Zn2WO4 in C2/c | r²SCAN | nearest neighbours (W–O): 1.78 Å | nearest neighbours (Zn–O): 1.99 Å
rutile MoO2 in P42/mnm | r2SCAN+U | nearest neighbours (Mo–O): 2.00 Å
Ti3Se4 in P63/m | r²SCAN | nearest neighbours (Ti–Se): 2.55 Å
SrV3O8 in C2/m | r2SCAN+U | nearest neighbours (V–O): 1.65 Å | nearest neighbours (Sr–O): 2.56 Å
Mg2SCl2 in P-3m1 | r2SCAN+rVV10 | nearest neighbours (Mg–Cl): 2.50 Å | nearest neighbours (Mg–S): 2.59 Å
Bi2GeO5 in Cmc21 | r²SCAN | nearest neighbours (Ge–O): 1.73 Å | nearest neighbours (Bi–O): 2.17 Å
Mg3Ni20P6 in Fm-3m | r²SCAN | nearest neighbours (Ni–P): 2.16 Å | nearest neighbours (Mg–Ni): 2.56 Å
PuTeCl in P21/m | r2SCAN+rVV10 | nearest neighbours (Pu–Cl): 2.84 Å | nearest neighbours (Pu–Te): 3.13 Å
Ba2MgPd2 in R-3m | r2SCAN+rVV10 | nearest neighbours (Mg–Pd): 2.69 Å | nearest neighbours (Ba–Pd): 3.26 Å
Mn3PdO8 in R-3m | r2SCAN+U+rVV10 | nearest neighbours (Mn–O): 1.91 Å | nearest neighbours (Pd–O): 1.99 Å
Ca2SeBr2 in P-3m1 | r2SCAN+rVV10 | nearest neighbours (Ca–Br): 2.88 Å | nearest neighbours (Ca–Se): 2.97 Å
Zn2Ge2AsP3 in C2 | r²SCAN | nearest neighbours (Ge–P): 2.34 Å | nearest neighbours (Zn–P): 2.35 Å | nearest neighbours (Ge–As): 2.42 Å
BaZrN2 in P4/nmm | r²SCAN | nearest neighbours (Zr–N): 1.99 Å | nearest neighbours (Ba–N): 2.75 Å
gamma-Ti3O5 | r2SCAN+U | nearest neighbours (Ti–O): 1.89 Å
Sn2Se3S in R-3m | r2SCAN+rVV10 | nearest neighbours (Sn–S): 2.60 Å | nearest neighbours (Sn–Se): 2.69 Å
Zr6ON2 in Pnnm | r²SCAN | nearest neighbours (Zr–N): 2.25 Å | nearest neighbours (Zr–O): 2.27 Å